Crystal	Case	Theory	Remark	Initial-state In 1s core-level shift (CLS) from the mean In binding energy in the defect-free film [eV]	Initial-state ΔBE(In 1s) vs. the same atom without the defect [eV]
InGaZnO<sub>4</sub> (amorphous, quench rate = 270 K/ps)	In atom (bonded to 4 O; to 6 O without the defect; 3.01 Å from the defect) at interstitial H (charge +1; as a hydroxyl; nearest metals Ga at 2.4 Å, Ga at 2.6 Å, In at 2.7 Å, In at 2.8 Å and Ga at 2.9 Å)	r2SCAN	not checked against measurements; a learned potential made the glass; without the cell's charged background, about 0.2 eV higher per unit of positive charge; with the core hole its sign may differ	0.02	0.26
non-crystalline In–Ga–Zn oxide with [In]:[Ga]:[Zn] = 1:1:2	In atom (bonded to 5 O; 3.92 Å from the defect) at interstitial H (charge -1; as a hydroxyl; nearest metals Zn at 2.3 Å, Zn at 2.4 Å, In at 2.5 Å, Zn at 2.8 Å and Zn at 3.1 Å)	r2SCAN	not checked against measurements; a learned potential made the glass; metals trap two of the electrons, and in HSE06 such forms are almost never as stable as charge +1; without the cell's charged background, about 0.2 eV higher per unit of positive charge; with the core hole its sign may differ	-0.11	-0.38
non-crystalline In<sub>2</sub>O<sub>3</sub>	In atom (bonded to 4 O and 1 H; to 5 O without the defect; 1.90 Å from the defect) at interstitial H (charge -1; as H on metal; nearest metals In at 1.9 Å, In at 1.9 Å, In at 2.6 Å, In at 2.6 Å and In at 3.8 Å)	r2SCAN	not checked against measurements; a learned potential made the glass; usually not the lowest form at this charge; without the cell's charged background, about 0.2 eV higher per unit of positive charge; with the core hole its sign may differ	0.00	-0.27
amorphous In-Ga oxide (In:Ga = 3:1)	In atom (neighbours O at 2.12, 2.14, 2.15, 2.19 and 2.56 Å; H at 1.82 Å; nearest metal In at 3.13 Å; 1.82 Å from the defect) at interstitial H (charge -1; as H on metal; nearest metals In at 1.8 Å, In at 1.9 Å, Ga at 3.1 Å, In at 3.2 Å and In at 3.4 Å)	r2SCAN	not checked against measurements; a learned potential made the glass; usually not the lowest form at this charge; includes a lasting rearrangement of the glass; without the cell's charged background, about 0.2 eV higher per unit of positive charge; with the core hole its sign may differ	0.06	0.00
non-crystalline In–Ga–Zn oxide with [In]:[Ga]:[Zn] = 4:1:1	In atom (bonded to 5 O; 3.53 Å from the defect) at an O vacancy holding one H (charge +1; as H on metal; the missing O was bonded to 2 In and 1 Ga; nearest metals In at 2.0 Å, In at 2.2 Å, Ga at 2.9 Å, In at 3.3 Å and In at 3.9 Å)	r2SCAN	not checked against measurements; a learned potential made the glass; includes a lasting rearrangement of the glass; without the cell's charged background, about 0.2 eV higher per unit of positive charge; with the core hole its sign may differ	0.32	0.03